First-principles data

Hf3TaC2N2 [P4/mmm] was studied in PET-OMat-S (machine-learned potential), where its lowest optical phonon at the zone centre (negative if imaginary) equals 104.4 cm⁻¹.

Within rVV10, SnSTe [C2/m] is found to have a lowest optical phonon at the zone centre (negative if imaginary) of 50.86 cm⁻¹.